Ba2Cu2LaO8V (P4/mmm, No. 123) by DFT-PBEsol => formation energy from the elements -2.35 eV per atom
Fe4HfLaSi4 (C2/m, No. 12) by DFT-PBE => formation energy from the elements -0.58 eV per atom
GeIr3Si2Ti3 (P-62m, No. 189) by DFT-PBEsol => formation energy from the elements -0.90 eV per atom
antiperovskite CFe3Zn by DFT-PBEsol => formation energy from the elements -0.02 eV per atom
InNbO8Si2 (I-4m2, No. 119) by DFT-PBEsol => formation energy from the elements -2.55 eV per atom
N8Pb3Si3 (Pm, No. 6) by PET-MAD-S 1.6 (machine-learned potential) => formation energy from the elements 0.05 eV per atom
barium iron tantalate (P4/mmm, No. 123) by MS2 (remark: not the ground state; doubtful: it includes the strain energy of another functional's geometry) => formation energy from the elements -2.75 eV per atom
F4KNaNi (I4mm, No. 107) by DFT-PBEsol => formation energy from the elements -2.25 eV per atom
Ge3O8Sn (C2/m, No. 12) by DFT-PBE => formation energy from the elements -1.58 eV per atom
CrMn2O4 (C2/c, No. 15) by vdW-DF-cx => formation energy from the elements -1.85 eV per atom
RuCo3Si8 (Cmmm) by DFT-r2SCAN (remark: doubtful: it includes the strain energy of another functional's geometry) => formation energy from the elements -0.36 eV per atom
wurtzite LiBr (P63mc) by DFT-PBEsol => formation energy from the elements -1.66 eV per atom; vs measured: LiBr (Fm-3m): formation enthalpy -83.7 kcal/mol (single crystal, 298 K)
PbSeTeZn (Pmm2, No. 25) by PBE+D3(BJ) => formation energy from the elements -0.29 eV per atom
NbSe5Ta (I4mm, No. 107) by DFT-PBE => formation energy from the elements -0.25 eV per atom
AsCu2 (P4/nmm, No. 129) by DFT-PBEsol => formation energy from the elements 0.00 eV per atom
Pb2TeSe (Pmc21) by rev-vdW-DF2 => formation energy from the elements -0.45 eV per atom
HfO9Pb3Ti2 (Cmmm, No. 65) by DFT-r2SCAN (remark: doubtful: it includes the strain energy of another functional's geometry) => formation energy from the elements -2.66 eV per atom
MgO2Zn (R-3m, No. 166) by DFT-PBEsol (remark: doubtful: it includes the strain energy of another functional's geometry) => formation energy from the elements -2.06 eV per atom
Co2MnNi2Pt2Ru (P4/mmm, No. 123) by MACE-MPA-0 (machine-learned potential) => formation energy from the elements -0.04 eV per atom
GeO8Si2Zr (C2, No. 5) by PW91 => formation energy from the elements -2.49 eV per atom
C2N5Ti7 (C2/m, No. 12), C2/m order with 48% unlike pairs by DFT-PBE => formation energy from the elements -1.58 eV per atom
Ba3CaSb2O (P4/mmm) by DFT-r2SCAN (remark: doubtful: it includes the strain energy of another functional's geometry) => formation energy from the elements -1.36 eV per atom
HfO8Si2Zr (P-4m2, No. 115) by MACE-MPA-0 (machine-learned potential) => formation energy from the elements -2.75 eV per atom
hexagonal tungsten disilicide by DFT-r2SCAN => formation energy from the elements -0.24 eV per atom; vs measured: WSi2 (I4/mmm): formation enthalpy -22.2 kcal/mol (298 K)